Calculated properties

Formula & Symmetry & Functional & Result \\
\hline
rubidium copper sulfide RbCu4S3 & P4/mmm, No. 123 & r2SCAN meta-GGA & mean Bader basin volume (Rb) 25.5 Å³; mean Bader basin volume (Cu) 12.5 Å³; mean Bader basin volume (S) 22.7 Å³ \\
C22H18CdN8O8 & P-1 & r²SCAN+rVV10 & mean Bader basin volume (Cd) 15.3 Å³; mean Bader basin volume (C) 9.5 Å³; mean Bader basin volume (O) 15.9 Å³; mean Bader basin volume (N) 11.7 Å³; mean Bader basin volume (H) 5.2 Å³ \\
La4SiPTe2 & P2/m, No. 10 & r²SCAN+rVV10 & mean Bader basin volume (La) 23.9 Å³; mean Bader basin volume (Si) 36.6 Å³; mean Bader basin volume (P) 34.2 Å³; mean Bader basin volume (Te) 42.6 Å³ \\
chromium titanium sulfide CrTi2S4 & C2/m, No. 12 & r2SCAN meta-GGA & mean Bader basin volume (Cr) 10.2 Å³; mean Bader basin volume (Ti) 9.3 Å³; mean Bader basin volume (S) 22.6 Å³ \\